## Ni2AuPb [P4/mmm, no. 123]
HSE results
calculated band gap: 0.00 eV

## diindium trioxide (In2O3) [Pbcn, no. 60], -0.75% axial strain in the [010] direction
GGA-PBEsol results
lowest optical phonon at the zone centre (negative if imaginary): 91.76 cm⁻¹

## Ca2LaAgF8 [I4/mmm]
HSE results
calculated band gap: 5.52 eV

## KNaZn2P2 [P-3m1, no. 164]
MS2 results
remark: doubtful: it includes the strain energy of another functional's geometry
energy of formation: -0.42 eV/atom

## TlZrS2Cl [P2_1/m, no. 11]
r²SCAN results
highest zone-centre vibration of the computed cell: 326.9 cm⁻¹

## silicon(IV) oxide (SiO2) [P2_1, no. 4]
GGA-PBEsol results
lattice constant a: 4.995 Å
lattice constant b: 8.334 Å
lattice constant c: 5.073 Å
density: 2.170 g/cm³
mean distance to the nearest neighbour: 1.614 Å
β of the conventional cell: 119.4 °
measured: SiO2 (hexagonal quartz-like): density 2.65 g/cm³

## Y2LuAlO6 [R-3, no. 148], biaxial ε∥ = -1%, (10-10) plane
r²SCAN0+SOC results
calculated smallest direct gap: 6.952 eV

## VMoSi3Ge [Cm], +3% biaxial strain in the (100) plane
PET-MAD-S 1.6 (machine-learned potential) results
lowest optical phonon at the zone centre (negative if imaginary): 160.0 cm⁻¹

## La2AlSi2 [Immm]
r²SCAN+rVV10 results
density of states within about 0.2 eV of the Fermi level: 0.670 states/eV per atom

## strontium zincate (SrZnO2) [Cmcm, no. 63], in the BaZnO2 lattice
r²SCAN results
mean distance to the nearest neighbour: 2.192 Å
mean distance from the Sr site to its 6 nearest neighbours: 2.722 Å

## Hg3Zn5S8 [P3m1, no. 156]
r²SCAN results
mean electron mass: 0.14 m_e

## Li3PTe4 [P-43m]
PET-OMAD-S (machine-learned potential) results
volume: 38.0 Å³/atom